When trigonal RbCrGe2Cl8 in #147 is calculated with r2SCAN+U+rVV10, the density-of-states mass of conduction electrons is 4.8 m0, the conduction band effective density of states Nc at 300 K is 2.6e+20 per cm³, the energy separation to the next conduction band of the same spin is 0.05 eV, the energy of the opposite-spin conduction band minimum above the CBM is 0.95 eV, the hole effective mass is 3.3 m0 and the hole DOS effective mass is 3.7 m0.

When triclinic lanthanum gold bromide La7AuBr12 in #2 is calculated with r2SCAN+rVV10, the nearest-neighbour bond length d(La–Au) is 2.94 Å and the nearest-neighbour bond length d(La–Br) is 3.00 Å.

When orthorhombic calcium manganese nitride Ca3MnN4 in #31 is calculated with r²SCAN, the Ca-3d N(EF) per eV per Ca atom is 0.089, the Mn-3d N(EF) per eV per Mn atom is 1.11 and the N-2p N(EF) per eV per N atom is 0.28.

When YIrGa5 in P4/mmm is calculated with r²SCAN, the N(EF) with SOC is 0.25 per eV per atom.

We ran r2SCAN+U on MgMn6O12 in Cc and found that its K/G is 1.58, its longitudinal wave velocity is 7.12 km/s, its vt is 4.17 km/s, its average sound speed v_avg is 4.63 km/s, its TD is 632 K and its κ_min is 1.8 W/m·K.

We ran r²SCAN on tetragonal lanthanum platinum tin silicide La2Pt4SnSi3 in #115 and found that its interband part of Im ε(ω) at a photon energy of 3 eV is 7.9 and its interband part of Im ε(ω) at a photon energy of 5 eV is 8.1.

When monoclinic intermetallic Ca8RuAg2 in #8 is calculated with r²SCAN, the electronic density of states at the Fermi level N(EF) is 0.64 per eV per atom.

When monoclinic Cs2ThBr4Cl2 in #12 is calculated with r2SCAN+rVV10 shifted to the HSE06 gap, the RI (589 nm, ⊥ bc plane) is 1.80, the index of refraction for b-polarized light (589 nm) is 1.83 and the nc(589 nm) is 1.83.

When rhombohedral BaSrBiAt in #160 is calculated with r2SCAN+rVV10, the E_hull is 7 meV/atom, the volumetric mass density is 6.00 g/cm^3 and the formation enthalpy with spin-orbit coupling is -1.364 eV per atom.

When monoclinic rubidium copper palladium fluoride Rb3CuPd2F9 in #12 is calculated with r²SCAN, the E_hull is 12 meV/atom, the E_coh is 3.69 eV per atom and the volumetric mass density is 5.13 g/cm^3.

We ran r²SCAN on orthorhombic palladium platinum antimonide Pd2Pt5Sb in #55 and found that its CIELAB lightness L* is 83, its CIELAB a* is 1, its b* is 3 and its chroma (C*ab) is 3.

We ran r²SCAN on monoclinic ordered Mg2In0.5Ga0.5 in #12 and found that its mean Mg Bader volume is 9.4 Å³, its mean In Bader volume is 46.7 Å³ and its mean Ga Bader volume is 42.8 Å³.